Computed values

cubic boron arsenide, Hᵢ center, charge -1, no free-carrier scattering, 1e20 defects/cm³; r2SCAN + T-matrix and Boltzmann transport (remark: this method missed its lab check on dopants that give free carriers); average defect scattering rate of 1.5 THz phonons from the force-constant difference alone 0.19 ns⁻¹; average defect scattering rate of 2 THz phonons from the force-constant difference alone 0.65 ns⁻¹; average defect scattering rate of 3 THz phonons from the force-constant difference alone 5.2 ns⁻¹; average defect scattering rate of 4 THz phonons from the force-constant difference alone 33 ns⁻¹; average defect scattering rate of 6 THz phonons from the force-constant difference alone 40 ns⁻¹; average defect scattering rate of 8 THz phonons from the force-constant difference alone 31 ns⁻¹
4H-silicon carbide (#186), Hf_C center, 4H polytype, hexagonal (h) C site, charge +2, Hf relaxed off the site, like an interstitial beside a vacancy, no free-carrier scattering, 1e20 defects/cm³; PBEsol (partly with r2SCAN force constants) + T-matrix and Boltzmann transport (remark: the same calculation in r2SCAN missed its lab check on dopants that give free carriers; the defect's scattering is probably a little low; from a small supercell, whose images affect the defect strongly); average defect scattering rate of 2 THz phonons from the force-constant difference alone 0.57 ns⁻¹; average defect scattering rate of 3 THz phonons from the force-constant difference alone 3.4 ns⁻¹; average defect scattering rate of 4 THz phonons from the force-constant difference alone 14 ns⁻¹; average defect scattering rate of 6 THz phonons from the force-constant difference alone 200 ns⁻¹; average defect scattering rate of 8 THz phonons from the force-constant difference alone 230 ns⁻¹; average defect scattering rate of 12 THz phonons from the force-constant difference alone 240 ns⁻¹
diamond cubic silicon (#227), Cr_Si center, neutral, 2 unpaired electrons, 1e20 defects/cm³; HSE06 (partly with r2SCAN force constants) + T-matrix and Boltzmann transport (remark: the same calculation in r2SCAN missed its lab check; leaves out scattering by the defect's spin or reorientation; from a small supercell, whose images affect the defect strongly); average defect scattering rate of 1 THz phonons from the force-constant difference alone 0.19 ns⁻¹; average defect scattering rate of 1.5 THz phonons from the force-constant difference alone 1.1 ns⁻¹; average defect scattering rate of 2 THz phonons from the force-constant difference alone 4.5 ns⁻¹; average defect scattering rate of 3 THz phonons from the force-constant difference alone 230 ns⁻¹; average defect scattering rate of 4 THz phonons from the force-constant difference alone 150 ns⁻¹; average defect scattering rate of 6 THz phonons from the force-constant difference alone 110 ns⁻¹
wurtzite beryllium oxide (#186), Sb_Be center, charge +1, no free-carrier scattering, 1e20 defects/cm³; HSE06 (partly with r2SCAN force constants) + T-matrix and Boltzmann transport (remark: the same calculation in r2SCAN missed its lab check on dopants that give free carriers; the defect's scattering is probably a little low); average defect scattering rate of 3 THz phonons from the force-constant difference alone 390 ns⁻¹; average defect scattering rate of 4 THz phonons from the force-constant difference alone 330 ns⁻¹; average defect scattering rate of 6 THz phonons from the force-constant difference alone 150 ns⁻¹; average defect scattering rate of 8 THz phonons from the force-constant difference alone 100 ns⁻¹; average defect scattering rate of 12 THz phonons from the force-constant difference alone 130 ns⁻¹; average defect scattering rate of 16 THz phonons from the force-constant difference alone 150 ns⁻¹
C (Fd-3m), Y on C's site, neutral, 1 unpaired electron, 1e20 defects/cm³; HSE06 (partly with r2SCAN force constants) + T-matrix and Boltzmann transport (remark: the same calculation in r2SCAN missed its lab check; leaves out scattering by the defect's spin or reorientation; from a small supercell, whose images affect the defect strongly; rough, as an atom is too loosely held to be harmonic); average defect scattering rate of 4 THz phonons from the force-constant difference alone 35 ns⁻¹; average defect scattering rate of 6 THz phonons from the force-constant difference alone 52 ns⁻¹; average defect scattering rate of 8 THz phonons from the force-constant difference alone 350 ns⁻¹; average defect scattering rate of 12 THz phonons from the force-constant difference alone 210 ns⁻¹; average defect scattering rate of 16 THz phonons from the force-constant difference alone 180 ns⁻¹; average defect scattering rate of 24 THz phonons from the force-constant difference alone 140 ns⁻¹
bixbyite indium oxide, Sn_In center, S6-symmetric In site, charge +1, no free-carrier scattering, 1e20 defects/cm³; r2SCAN + T-matrix and Boltzmann transport (remark: this method missed its lab check on dopants that give free carriers; the defect's scattering is probably a little low); average defect scattering rate of 0.5 THz phonons from the force-constant difference alone 0.0021 ns⁻¹; average defect scattering rate of 1 THz phonons from the force-constant difference alone 0.032 ns⁻¹; average defect scattering rate of 1.5 THz phonons from the force-constant difference alone 0.16 ns⁻¹; average defect scattering rate of 2 THz phonons from the force-constant difference alone 0.54 ns⁻¹; average defect scattering rate of 3 THz phonons from the force-constant difference alone 5.7 ns⁻¹; average defect scattering rate of 4 THz phonons from the force-constant difference alone 13 ns⁻¹
zincite (zinc oxide), C_Zn center, charge +2, C relaxed off the site, no free-carrier scattering, 1e20 defects/cm³; HSE06 (partly with r2SCAN force constants) + T-matrix and Boltzmann transport (remark: the same calculation in r2SCAN missed its lab check on dopants that give free carriers; the defect's scattering is probably a little low; rough, as an atom is too loosely held to be harmonic); average defect scattering rate of 1.5 THz phonons from the force-constant difference alone 160 ns⁻¹; average defect scattering rate of 2 THz phonons from the force-constant difference alone 130 ns⁻¹; average defect scattering rate of 3 THz phonons from the force-constant difference alone 110 ns⁻¹; average defect scattering rate of 4 THz phonons from the force-constant difference alone 120 ns⁻¹
zinc-blende GeSi, Hᵢ center, ordered model, charge +1, no free-carrier scattering, 1e20 defects/cm³; PBEsol (partly with r2SCAN force constants) + T-matrix and Boltzmann transport (remark: the same calculation in r2SCAN missed its lab check on dopants that give free carriers; the real, disordered material conducts heat much less well; rough, as an atom is too loosely held to be harmonic); average defect scattering rate of 0.5 THz phonons from the force-constant difference alone 0.0032 ns⁻¹; average defect scattering rate of 1 THz phonons from the force-constant difference alone 0.067 ns⁻¹; average defect scattering rate of 1.5 THz phonons from the force-constant difference alone 1.4 ns⁻¹; average defect scattering rate of 2 THz phonons from the force-constant difference alone 94 ns⁻¹; average defect scattering rate of 3 THz phonons from the force-constant difference alone 34 ns⁻¹; average defect scattering rate of 4 THz phonons from the force-constant difference alone 17 ns⁻¹
β-gallium oxide (#12), Sn_Ga center, octahedral Ga site, charge +1, no free-carrier scattering, 1e20 defects/cm³; r2SCAN + T-matrix and Boltzmann transport (remark: this method missed its lab check on dopants that give free carriers; the defect's scattering is probably a little low; the longest shear waves are probably too slow); average defect scattering rate of 1 THz phonons from the force-constant difference alone 0.039 ns⁻¹
ZnInGaO4 (R3m), As on Ga's site, ordered model, neutral, 1e20 defects/cm³; PBEsol (partly with r2SCAN force constants) + T-matrix and Boltzmann transport (remark: the same calculation in r2SCAN missed its lab check; the real, disordered material conducts heat much less well); average defect scattering rate of 0.5 THz phonons from the force-constant difference alone 0.069 ns⁻¹; average defect scattering rate of 1 THz phonons from the force-constant difference alone 1.4 ns⁻¹; average defect scattering rate of 1.5 THz phonons from the force-constant difference alone 13 ns⁻¹; average defect scattering rate of 2 THz phonons from the force-constant difference alone 110 ns⁻¹; average defect scattering rate of 3 THz phonons from the force-constant difference alone 73 ns⁻¹; average defect scattering rate of 4 THz phonons from the force-constant difference alone 52 ns⁻¹
periclase (magnesium oxide), C_Mg center, charge +2, C relaxed off the site, no free-carrier scattering, 1e20 defects/cm³; r2SCAN + T-matrix and Boltzmann transport (remark: this method missed its lab check on dopants that give free carriers; the defect's scattering is probably a little low); average defect scattering rate of 2 THz phonons from the force-constant difference alone 3.8 ns⁻¹; average defect scattering rate of 3 THz phonons from the force-constant difference alone 17 ns⁻¹; average defect scattering rate of 4 THz phonons from the force-constant difference alone 49 ns⁻¹; average defect scattering rate of 6 THz phonons from the force-constant difference alone 220 ns⁻¹; average defect scattering rate of 8 THz phonons from the force-constant difference alone 250 ns⁻¹; average defect scattering rate of 12 THz phonons from the force-constant difference alone 270 ns⁻¹
zinc-blende gallium phosphide, O_P center, charge -1, no free-carrier scattering, 1e20 defects/cm³; HSE06 (partly with r2SCAN force constants) + T-matrix and Boltzmann transport (remark: the same calculation in r2SCAN missed its lab check on dopants that give free carriers; the defect's scattering is probably a little low; from a small supercell, whose images affect the defect strongly); average defect scattering rate of 0.5 THz phonons from the force-constant difference alone 0.040 ns⁻¹; average defect scattering rate of 1 THz phonons from the force-constant difference alone 0.77 ns⁻¹; average defect scattering rate of 1.5 THz phonons from the force-constant difference alone 6.6 ns⁻¹; average defect scattering rate of 2 THz phonons from the force-constant difference alone 130 ns⁻¹; average defect scattering rate of 3 THz phonons from the force-constant difference alone 82 ns⁻¹